Fe2S3N [C2/m], C2/m order with 0% unlike pairs; r2SCAN meta-GGA; density 4.712 g/cm³; mean distance to the nearest neighbour 2.005 Å; lattice constant a 8.973 Å; lattice constant b 6.632 Å; lattice constant c 6.884 Å; β of the conventional cell 130.2 °
Fe7Ga [I4/mmm]; r2SCAN meta-GGA; density 8.053 g/cm³; mean distance to the nearest neighbour 2.473 Å; lattice constant a 4.064 Å; lattice constant c 11.50 Å; mean distance from the Ga site to its 14 nearest neighbours 2.665 Å